DFT results

LDA gives the point defect Zn_Ga (site 4 of 5) in ordered In0.375Ga0.625Se0.75S0.25 (No. 6) (1 in every 10 substituted) (remark: doubtful: it includes the strain energy of another functional's geometry) a substitution energy of 0.5 eV.
GGA-PBEsol predicts that the point defect P_N (5-fold site) in low-pressure magnesium boron nitride (1 in every 24 substituted) has a substitution energy of 2.5 eV.